First-principles data

## AuRhTa$_2$ (space group Pmmm)
DFT-r2SCAN results
width of the energy range where the principal components of Re ε differ in sign: 0.00 eV
average imaginary part of the interband relative permittivity (800–2500 nm): 33

## Cu$_3$PtZn$_4$ (space group Pmma)
DFT-r2SCAN results
Fermi-level DOS projected onto Pt 5d orbitals (per eV per Pt atom): 0.24
Fermi-level DOS projected onto Cu 3d orbitals (per eV per Cu atom): 0.083
Fermi-level DOS projected onto Zn 3d orbitals (per eV per Zn atom): 0.008

## Mg3Pd3AgZn2 (space group P-62m)
DFT-r2SCAN results
number of 4d electrons per palladium atom in filled states: 9.6
barycentre of the filled part of the Pd 4d band referenced to the Fermi energy: -3.10 eV
number of 4d electrons per silver atom in filled states: 9.9
barycentre of the filled part of the Ag 4d band referenced to the Fermi energy: -5.77 eV
number of 3d electrons per zinc atom in filled states: 10
barycentre of the filled part of the Zn 3d band referenced to the Fermi energy: -7.51 eV

## Cr$_3$GaNi$_{12}$ (space group P4/mmm)
DFT-r2SCAN results
nearest-neighbour spacing d(Ni–Ni): 2.48 Å
Cr–Ni nearest-neighbor distance: 2.49 Å
Ni–Ga nearest-neighbor distance: 2.49 Å

## La$_3$SnZn (space group C2/m)
DFT-r2SCAN results
electronic density of states at the Fermi level N(E$_F$): 0.74 per eV per atom

## Cr$_2$NiRh$_6$ (space group Fmmm)
DFT-r2SCAN results
bare plasma frequency ω$_{pl}$: 5.27 eV
v$_F$,rms: 3.97 ×10⁵ m/s
ρ$_{0λ}$ product: 7.87 ×10⁻¹⁶ Ω m²
minimum unscreened plasma frequency: 4.49 eV
plasma frequency along the direction where it is highest: 5.73 eV
product of bulk resistivity and mean free path (ρ$_{0λ}$) along the optimal axis: 6.91 ×10⁻¹⁶ Ω m²

## BeHgZr (space group Cmcm)
DFT-r2SCAN results
magnitude of e²qQ/h at the Be site: 0.349 MHz
max. NQR freq. (Be): 0.176 MHz

## Ag$_2$AlMgSe$_4$ (space group I$\bar{4}$)
r2SCAN+rVV10 results
bare plasma frequency ω$_{pl}$: 1.64 eV
v$_F$,rms: 1.65 ×10⁵ m/s
ρ$_{0λ}$ product: 34.0 ×10⁻¹⁶ Ω m²
minimum unscreened plasma frequency: 1.56 eV
plasma frequency along the direction where it is highest: 1.68 eV
product of bulk resistivity and mean free path (ρ$_{0λ}$) along the optimal axis: 30.4 ×10⁻¹⁶ Ω m²

## Sn(OH)Cl (tin(II) hydroxide chloride) (space group C2/m)
r2SCAN+rVV10 results
Bader volume averaged over Sn sites: 22.3 Å³
Bader volume averaged over O sites: 13.9 Å³
Bader volume averaged over H sites: 2.4 Å³
Bader volume averaged over Cl sites: 29.8 Å³

## CaIr2P2 (space group P3221)
DFT-r2SCAN results
m*$_{DOS}$ (electrons): 4.1 mₑ
effective density of states in the conduction band at 300 K: 2.1e+20 cm^-3
energy distance from the lowest conduction band to the next: 0.16 eV
m$_h$*: 0.86 mₑ
hole density-of-states effective mass: 2.8 mₑ
300 K effective density of valence-band states N$_V$: 1.2e+20 cm^-3

## AlAuSc$_2$ (space group P4/mmm)
DFT-r2SCAN results
DOS at E$_F$ with SOC: 0.52 per eV per atom

## InTh$_8$ (space group I4/mmm)
DFT-r2SCAN results
Th–In nearest-neighbor distance: 3.50 Å
nearest-neighbour spacing d(Th–Th): 3.51 Å

## RuSbTe (space group Pmn2$_1$)
DFT-r2SCAN results
reflectivity (450 nm): 47 %
reflectivity (550 nm): 45 %
reflectivity (633 nm): 42 %
reflectivity (650 nm): 42 %

## GaGeLa$_2$ (space group Amm2)
DFT-r2SCAN results
Fermi-level DOS projected onto La 5d orbitals (per eV per La atom): 0.63
Fermi-level DOS projected onto La 4f orbitals (per eV per La atom): 0.052
Fermi-level DOS projected onto Ga 4s orbitals (per eV per Ga atom): 0.011
Fermi-level DOS projected onto Ga 4p orbitals (per eV per Ga atom): 0.24
Fermi-level DOS projected onto Ge 4s orbitals (per eV per Ge atom): 0.006
Fermi-level DOS projected onto Ge 4p orbitals (per eV per Ge atom): 0.094

## Ge$_4$Sc$_3$Y$_2$ (space group Pnma)
DFT-r2SCAN results
Sc–Ge nearest-neighbor distance: 2.72 Å
nearest-neighbour spacing d(Ge–Ge): 2.74 Å
Y–Ge nearest-neighbor distance: 2.91 Å

## bixbyite ytterbium(III) oxide
DFT-r2SCAN results
absolute local spin moment on Yb including SOC: 0.84 Bohr magnetons
total spin moment M$_{spin}$ with spin–orbit coupling (SOC): 0.92 μB per formula unit

## C14H10Cl4 (space group P21)
DFT-HSE06 results
calculated VBM–CBM gap: 4.73 eV

## CaGa$_2$MgPd (space group Imm2)
DFT-r2SCAN results
Bader volume averaged over Ca sites: 14.7 Å³
Bader volume averaged over Mg sites: 6.8 Å³
Bader volume averaged over Pd sites: 29.4 Å³
Bader volume averaged over Ga sites: 25.0 Å³

## C$_{13}$H$_{10}$ClNO$_3$S (space group P$\bar{1}$)
r2SCAN+rVV10 results
Bader volume averaged over C sites: 10.2 Å³
Bader volume averaged over H sites: 5.6 Å³
Bader volume averaged over O sites: 17.2 Å³
Bader volume averaged over N sites: 13.6 Å³
Bader volume averaged over S sites: 5.7 Å³
Bader volume averaged over Cl sites: 30.2 Å³

## Mg5Cu (space group C2/m)
DFT-r2SCAN results
bare plasma frequency ω$_{pl}$: 6.97 eV
v$_F$,rms: 10.6 ×10⁵ m/s
ρ$_{0λ}$ product: 11.2 ×10⁻¹⁶ Ω m²
minimum unscreened plasma frequency: 6.69 eV
plasma frequency along the direction where it is highest: 7.34 eV
product of bulk resistivity and mean free path (ρ$_{0λ}$) along the optimal axis: 10.2 ×10⁻¹⁶ Ω m²

## La(HCO$_2$)$_3$ (lanthanum(III) formate) (space group R3m)
DFT-r2SCAN results
H–C nearest-neighbor distance: 1.10 Å
C–O nearest-neighbor distance: 1.25 Å
La–O nearest-neighbor distance: 2.51 Å

## AgCl$_8$Co$_2$Cs$_3$ (space group P$\bar{3}$m1)
r2SCAN+U+rVV10 shifted to the HSE06 gap results
refractive index extrapolated to infinite wavelength: 1.71
high-frequency relative permittivity: 2.92
refractive index at 589 nm: 1.74
long-wavelength birefringence: 0.032
optical birefringence at 589 nm: 0.034
Abbe number V$_d$: 35

## BiIn$_2$O$_8$Sb (space group Cmmm)
DFT-HSE06 results
calculated E$_g$^dir: 1.33 eV
calculated band-gap energy (incl. SOC): 1.37 eV
calculated direct band gap with SOC: 1.37 eV

## Ba$_3$Ge$_2$O$_8$Zn (space group P$\bar{3}$m1)
DFT-HSE06 results
calculated VBM–CBM gap: 5.15 eV

## YRhAl4 (space group Cmcm)
DFT-r2SCAN results
Rh–Al nearest-neighbor distance: 2.38 Å
nearest-neighbour spacing d(Al–Al): 2.62 Å
Y–Al nearest-neighbor distance: 3.00 Å

## MgFeV(P2O7)2 (space group P1)
r2SCAN+U results
m*$_{DOS}$ (electrons): 29 mₑ
effective density of states in the conduction band at 300 K: 4e+21 cm^-3
energy of the next same-spin conduction band above the lowest conduction band: 0.00 eV
hole density-of-states effective mass: 21 mₑ
300 K effective density of valence-band states N$_V$: 2.5e+21 cm^-3
ΔE to next VB (same spin): 0.27 eV

## AgF$_6$HgIn (space group P4$_2$nm)
DFT-r2SCAN results
conduction-band effective mass: 0.47 mₑ

## elpasolite Cs$_2$CuF$_6$K
DFT-r2SCAN results
largest on-site spin moment (sphere-integrated): 1.22 Bohr magnetons

## Ir$_3$Sb$_4$Sr$_2$ (space group Fmmm)
DFT-r2SCAN results
reflectivity (450 nm): 52 %
reflectivity (550 nm): 47 %
reflectivity (633 nm): 48 %
reflectivity (650 nm): 47 %

## YMn2AlO2(BO3)2 (space group Pc)
r2SCAN+U results
Bader volume averaged over Y sites: 11.9 Å³
Bader volume averaged over Mn sites: 10.2 Å³
Bader volume averaged over Al sites: 3.6 Å³
Bader volume averaged over B sites: 1.6 Å³
Bader volume averaged over O sites: 14.0 Å³

## As$_2$BaMg$_2$O$_8$ (space group R$\bar{3}$)
DFT-HSE06 results
calculated VBM–CBM gap: 5.76 eV

## CrMg$_{30}$O$_{32}$V (space group P4/mmm)
r2SCAN+U results
Mg–O nearest-neighbor distance: 2.03 Å
Cr–O nearest-neighbor distance: 2.05 Å
V–O nearest-neighbor distance: 2.14 Å